Calculated properties

* 4H-silicon carbide, Pt_{Si} center, Wyckoff 2b site, 4-fold coordinated by C, mean neighbour distance 1.89 Å: r²SCAN (remark: the spin is unsure) number of unpaired electrons in the +2 charge state 0.0, number of unpaired electrons in the +1 charge state 1, number of unpaired electrons in the 0 charge state 2, number of unpaired electrons in the -1 charge state 3, number of unpaired electrons in the -2 charge state 2, m_loc(Pt), q = +1, PAW-sphere projection 0.31 μ_B
* gas-phase ion-pair formation e⁻ + LuMe2 → LuMe⁺ + CH3⁻ + e⁻: CCSD(T)//ωB97X-D3(BJ) (remark: not checked against measurements) 0 K thermochemical threshold energy 8.47 eV
* gaseous isopropoxodimethylindium (InMe2(OiPr)), C atom (bonded to 3 H and In; one of 2 alike), isolated gas-phase molecule: r2SCAN ΔSCF on r2SCAN+rVV10 geometries (remark: its lab check passed, but lacked some of these elements) C 1s photoelectron peak position on a vacuum-referenced binding-energy scale calibrated with one experimental line 289.75 eV, ΔBE(C 1s) vs. gas-phase CH4 (reference C bonded to 4 H) -1.09 eV, initial-state term of ΔEB(C 1s) relative to C attached to 4 H in CH4 gas 0.29 eV, electronic relaxation part of the carbon 1s XPS shift, referenced to C attached to 4 H in CH4 vapour -1.38 eV
* clean W(110), reaction Hf(NO3)4 → HfN4O12* (with its ring open) at a full inhibitor layer of acetic acid (bound by AcOH → C2H3O2* + ½ H2; 7.4 per nm²), less one molecule per cell,, slab cell with a surface area of 1.48 nm²: rev-vdW-DF2//r2SCAN+rVV10 (remark: not checked against measurements; a higher saddle may lie on the way; an unconfirmed saddle; the inhibitors move aside, over an unknown barrier) energy of the transition state with respect to the separated reactants -1.01 eV
* amorphous In-Ga-Zn oxide (In:Ga:Zn = 1:1:4), O atom (bonded to 1 In, 1 Ga and 1 Zn; 3.26 Å from the defect) at interstitial H (charge -1; as a hydroxyl; nearest metals Zn at 2.3 Å, In at 2.6 Å, Ga at 2.7 Å, In at 2.8 Å and Ga at 2.8 Å): r²SCAN (remark: not checked against measurements; a learned potential made the glass; it may ionize in a larger cell; metals trap two of the electrons, and in HSE06 such forms are almost never as stable as charge +1; without the cell's charged background, about 0.2 eV higher per unit of positive charge; with the core hole its sign may differ) O 1s binding energy shift in the initial-state approximation, relative to the O mean in the pristine film -0.08 eV, O 1s binding energy shift in the initial-state approximation, relative to the same atom without the defect -0.14 eV
* lanthanum-doped monoclinic HfO2, S.G. P21/c, 6.25% cation-site doping, O-site vacancies 1.56% compensating and 1.56% uncompensated, stress-free, Hf30La2O62 SQS supercell, one configuration: r2SCAN+rVV10 mean qB(La) 2.04 e, mean qB(Hf) 2.68 e, mean qB(O) -1.36 e
* methylated amorphous SiO2 (a model of SiOCH), with 2.8 Si-CH3 and 1.4 OH per nm², reaction Ru(dmbd)(CO)3 → Ru(dmbd)(CO)2* + CO (Ru(dmbd)(CO)3 = tricarbonyl(2,3-dimethylbutadiene)ruthenium) at a full inhibitor layer of acetic acid (bound by AcOH + OH* → C2H3O2* + H2O; 0.7 per nm²), 1.45 nm² cell: r2SCAN+rVV10 (remark: an unconfirmed saddle; one patch of a glass that a learned potential made; the slab may have a lower form) dTS(Ru–O), reacting atoms 2.65 Å, dTS(Ru–C), reacting atoms 2.83 Å
* ZrO2 (polar orthorhombic, Pca2_1) co-doped with Al on 3.12% and Ga on 3.12% of cation sites, with charge-compensating vacancies on 1.56% of the O sublattice, all stresses relaxed to zero, one SQS model Zr30AlGaO63, homogeneous (not domain-wall) switching with polar and spacer layers swapped: r²SCAN (remark: the same calculation in r2SCAN+rVV10 missed its lab check; real films switch at far lower fields) ideal coercive field from the steepest point of the switching energy profile, forward 4.5 MV/cm, intrinsic switching field from the maximum slope of the energy path, backward 2.5 MV/cm
* interstitial H at the metastable form of the coincidence interface of Al-terminated θ-CuAl2(001) with N-terminated WC-type TaN(0001), 1.08 nm² of interface per solute atom, surface cell ratio 3:15, relative rotation 15°, residual TaN strain 0.1% / -3.7%: GGA-PBEsol (remark: the same calculation in r2SCAN missed its lab check; an idealized interface, with no sites tried inside the TaN; the clean interface may be only metastable; a lower structure may exist; the fracture surfaces are metastable; the conductor would break within itself first) free-surface minus interface segregation energy per solute atom (Rice-Wang, negative = embrittling), with the solute on the CuAl2 fracture surface -0.01 eV
* wz-CoO(0001) with 5.7 bridging OH nm⁻², as a model of the native oxide on cobalt, reaction Mo(NMe2)4 → Mo(NMe2)3* + NMe2* (with further changes of bonds; Mo(NMe2)4 = tetrakis(dimethylamido)molybdenum), slab cell with a surface area of 1.40 nm²: HSE06-D3(BJ)//r2SCAN+rVV10 (remark: r2SCAN+rVV10 missed its lab check on barriers; an electron probably moves on adsorption; includes a rearrangement of the surface) activation barrier from the adsorbed state 0.83 eV
* diamond cubic Si in Fd-3m, Er on Si's site, charge -1, Er relaxed off the site: r²SCAN off-center displacement of Er 0.81 Å
* InGaZnO4 in the amorphous phase, O atom (bonded to 1 Ga and 2 Zn at 1.86 to 1.98 Å), defect-free, melt-quenched sample 6: r2SCAN with semicore states (remark: such values missed their lab check; a learned potential made the glass) ¹⁷O quadrupole coupling constant (C_Q) -3.26 MHz
* cubic Y2O3 in Ia-3, F on O's site, charge 0, spin 1/2, about C1 symmetry, nucleus: Y with 6 O at 2.24 to 2.37 Å, 3.72 Å from the atom with the most spin: HSE (remark: hardly checked against measurements for such a metal; this charge is never the stable one; the orbital term is left out, and may be large; the isotropic part lacks core polarization) smallest-magnitude principal component of A(⁸⁹Y) -17.9 MHz, intermediate-magnitude principal value of the ⁸⁹Y hyperfine tensor -18.9 MHz, largest-magnitude principal value of the ⁸⁹Y hyperfine tensor -26.5 MHz
* SiH2N(C(CH3)(NCH3))(CH3)* → SiHN(C(CH3)(NCH3))(CH3)* + H* on the Ni-terminated δ-Ni2Si(100) surface (b < a < c): RPBE//rev-vdW-DF2 forward barrier Ea,fwd, referenced to the adsorbed reactant 0.45 eV
* reaction CH4* → CH3* + H* on Mo(110) precovered with 5.3 CH3 per nm², lateral cell area: 1.12 nm²: RPBE//rev-vdW-DF2 (remark: not checked against measurements) reaction energy with each species adsorbed separately 0.49 eV
* glassy HfF4, ligand transfer F* + SiHCl(CH3)2 → Cl* + SiHF(CH3)2, which hands Cl to a top Hf atom (originally bonded to 6 F), A = 1.39 nm² per surface cell: transition-state theory on r2SCAN+rVV10 (remark: this method missed its lab check on barriers; one site of one small amorphous model) log10(rate/s⁻¹) per free site, from the gas at 1 Torr and 150 °C 2.2, log10(rate/s⁻¹) per free site, from the gas at 1 Torr and 250 °C 1.8, log10(rate/s⁻¹) per free site, from the gas at 1 Torr and 350 °C 1.6, common logarithm of the elementary-step rate constant in s⁻¹ at 150 °C, referenced to the adsorbed state 5.1, common logarithm of the elementary-step rate constant in s⁻¹ at 250 °C, referenced to the adsorbed state 6.5, common logarithm of the elementary-step rate constant in s⁻¹ at 350 °C, referenced to the adsorbed state 7.5
* In-Ga-Zn oxide (amorphous, 10:1:1 metal atomic ratio), In atom (bonded to 6 O; 2.57 Å from the defect) at interstitial H (charge +1; as a hydroxyl; nearest metals In at 2.5 Å, In at 2.6 Å, In at 2.8 Å, In at 2.9 Å and In at 2.9 Å): HSE06 on r2SCAN geometries (remark: such values missed their lab check, which had only other elements; a learned potential made the glass; the structure isn't a minimum in HSE06; includes a lasting rearrangement of the glass) ¹¹⁵In quadrupole coupling C_Q (eQV_zz/h) 166 MHz
* α-Al2O3 (0001) (hydroxylated, bridging OH: 15.3 nm⁻²), Cl atom (in ClH2Si; bonded to Si; accepting an H bond from O) of the adsorbed product of the step O-H* + SiH2Cl2 → O-SiH2Cl* + HCl, coverage = 0.73/nm2: r2SCAN ΔSCF on r2SCAN+rVV10 geometries (remark: its lab check passed, but had no case like this; the product may have lower forms) Cl 2p3/2 binding energy (referenced to the vacuum level of the adsorbate-free surface, calibrated to one measured line) 204.29 eV
* Ti(0001) with 0.8×10¹⁴ cm⁻² Cl adsorbed on the terrace, etch step *Ti + *Cl → TiCl(g) (the Ti is an adatom, and takes Cl from the terrace), A = 1.19 nm² per surface cell: RPBE//r2SCAN+rVV10 (remark: not checked against measurements; its electronic state is in doubt; r2SCAN+rVV10's magnetism here may be an artefact) ΔEr for forming the adsorbed products, before they desorb 0.08 eV
* the gas-phase reaction CH4 → CH3 + H: ωB97M(2)//PBE0-D3(BJ) bond strength as the dissociation enthalpy at T = 298 K 440.6 kJ/mol
* MoO2(NH)Cl(ad) → MoO2(HCl)N(ad) step on the Mo/N termination of β-Mo2N(001): r2SCAN+rVV10//rev-vdW-DF2 (remark: this method puts whole depositions too far uphill; the program warned about an electronic state) reaction energy with each species adsorbed separately 2.44 eV
* aqueous conversion of [NbO(O2)2(H2O)2]⁻ (roughly pentagonal bipyramidal, singlet, ligand bound by 4 O) to [Nb(O2)2(OH)2]⁻ (pentagonal pyramidal, singlet, ligand bound by 4 O), balanced by liquid water; ligand, in any protonation state: peroxide: LC-ωPBE-D3(BJ)/SMD//B3LYP-D4 with no outer waters (remark: not checked against measurements) ΔG⦵ at 25 °C -11.7 kJ/mol
* P21/c monoclinic ZrO2 with 3.12% Y and 3.12% Ga cation-site substitution and 1.56% compensating O-site vacancies, stress-free, Zr30YGaO63 SQS supercell, one configuration: HSE (remark: not checked against measurements) ε∞ (mean) 4.44
* monoclinic HfO2 in P21/c, interstitial F next to interstitial H, net spin 1 μB at charge +1 and 0 μB at charge 0: HSE (remark: such values missed their lab check) accepting-mode phonon energy ħΩ for charge state +1, along the +1/0 configuration coordinate 29 meV, E_rel (q = 0, from the q = +1 geometry) 1.68 eV, S (q = 0, from the q = +1 geometry) 48, accepting-mode phonon energy ħΩ for charge state 0, along the +1/0 configuration coordinate 32 meV, emission FWHM at 0 K for electron capture in charge state +1 0.61 eV